Computed values

Q: What does r²SCAN give for W impurity at the Σ5 (310)[001] symmetric tilt grain boundary in face-centered cubic Rh (substitutional at a Rh site 0.6 Å from the GB plane, one solute per 0.91 nm²) (remark: this method missed its lab check)?
A: The segregation energy from a substitutional site in bulk Rh (negative if bound) is 0.24 eV.